Formula	Symmetry	Method	Remark	Formation energy [eV per atom]	observed
Na2LiNbO4	P-6m2, hexagonal	revPBE	-	-1.81	-
In4TeSeS2	P3m1, trigonal	PBEsol+D3(BJ)	-	-0.44	-
P2TeO8	C2/m	PBE+D3(BJ)	-	-1.53	-
Au2CuSn3	P-3m1, trigonal	PBE	doubtful: it includes the strain energy of another functional's geometry	-0.13	-
Ta3NbS10	P4mm	r2SCAN	doubtful: it includes the strain energy of another functional's geometry	-0.61	-
AuMg	P63/mmc	PET-OMat-S (machine-learned potential)	-	-0.47	-
beta-tungsten monocarbide	-	LDA	-	0.19	WC (P-6m2): formation enthalpy -38.07 kJ/mol (298 K)
RhPtCu2	P4/mmm, tetragonal	MS2	doubtful: it includes the strain energy of another functional's geometry	0.03	-
MgLa2GeO6	P4/mmm, tetragonal	MACE-MPA-0 (machine-learned potential)	-	-2.89	-
Ba2LaNbO6	C2/m, monoclinic	RPBE	-	-2.99	-
Ta2Pt3SSe9	P3m1, trigonal	optB88-vdW	doubtful: it includes the strain energy of another functional's geometry	-0.47	-
TiWC	P3m1, trigonal	PBE	-	-0.50	-
YAu4In	F-43m	r2SCAN	doubtful: it includes the strain energy of another functional's geometry	-0.44	-
Ba2TiSnO6	P4/mmm	MACE-MPA-0 (machine-learned potential)	-	-2.77	-
Ag3In3GaSb	Pm, monoclinic	PET-MAD-S 1.6 (machine-learned potential)	-	0.05	-
B3P2As	P3m1, trigonal	MS2	doubtful: it includes the strain energy of another functional's geometry	-0.38	-